When an O atom (bonded to 2 In and 1 Zn; 2.73 Å from the defect) at interstitial H (charge -1; as H on metal; nearest metals In at 1.8 Å, In at 2.0 Å, In at 2.9 Å, Zn at 3.0 Å and Zn at 3.0 Å) in amorphous In-Ga-Zn-O (In:Ga:Zn = 1:1:2) is calculated with HSE06 on r²SCAN geometries (remark: such values missed their lab check; a learned potential made the glass; usually not the lowest form at this charge; includes a lasting rearrangement of the glass), the ¹⁷O quadrupolar coupling constant C_Q is 5.69 MHz.

When a Ga atom (bonded to 4 O at 1.80 to 1.86 Å) in a-InGaZnO4 (cooling rate 270 K/ps) (defect-free, quenched sample 3) is calculated with r²SCAN with semicore states (remark: such values missed their lab check; a learned potential made the glass), the ⁷¹Ga QCC (C_Q) is 13.5 MHz.

When a H interstitial adjacent to a vacancy on the Si sublattice (H_i–V_Si) in 4H-carborundum (4H polytype, charge -3, Cs symmetry, local vibrational mode: the 3rd highest of 3 found about its light atoms, a bend or wag of H across its bond to C) is calculated with RPBE at r²SCAN's lattice (remark: further local modes may be missing), the harmonic frequency is 991 cm⁻¹.

When a free-standing (111) slab of polar orthorhombic (Pca21) Hf0.5Zr0.5O2 with 5 cation layers (polar axis c, Hf and Zr in alternate planes, with 1 × (OH⁻ added on the positive face and H⁺ added on the negative face) per 45 Å² cell) is calculated with r²SCAN+rVV10 (remark: not checked against measurements), the average M–(μ_2-OH) bond length at the P− surface is 2.20 angstrom and the mean q_Bader of OH bound to 2 cations (P− surface) is -0.71 e.

We ran transition-state theory on ωB97M(2)//PBE0-D3(BJ) on the gas-phase reaction Ge(NHMe)4 → GeH(NHMe)3 + HN=CH2 (remark: not checked against measurements) and found that its decadic logarithm of k∞ in s⁻¹ at a temperature of 200 °C is -21.9, its decadic logarithm of k∞ in s⁻¹ at a temperature of 300 °C is -15.8 and its decadic logarithm of k∞ in s⁻¹ at a temperature of 400 °C is -11.5.

When the elementary step SiH2OCH(CH3)2* + * → CH3CH(CH3)O* + SiH2* on Si-terminated TiSi2(111) in the C54 phase is calculated with RPBE//rev-vdW-DF2 (remark: the top lies below the separated reactants or products), the transition-state energy relative to the adsorbed reactant is 0.22 eV.

When gaseous MgMe(OH)⁺ (doublet, cation of: hydroxo(methyl)magnesium) is calculated with ωB97X-D3(BJ), the Hirshfeld charge q(Mg) is 0.99 e, the Hirshfeld fragment charge of the CH3 ligand is 0.33 e, the charge on the hydroxy group from Hirshfeld population analysis is -0.32 e, the Hirshfeld spin on Mg is 0.17, the spin population on the CH₃ ligand from Hirshfeld analysis is 0.83 and the OH ligand Hirshfeld spin population is 0.01.

We ran r²SCAN+rVV10 on the reaction N-H* + Ru(chd)(CO)3 → N-Ru(CO)3(chd·H)* (Ru(chd)(CO)3 = tricarbonyl(1,3-cyclohexadiene)ruthenium) on amorphous Si3N4 with 4.3 NH2 and 4.3 NH per nm² (1.16 nm² cell) (remark: its edge-sharing tetrahedra may be unusually reactive; one patch of a glass that a learned potential made; the slab has a lower form) and found that its H–C bond length of the newly formed bond in the product is 1.19 angstrom and its Ru–N bond length of the newly formed bond in the product is 2.09 angstrom.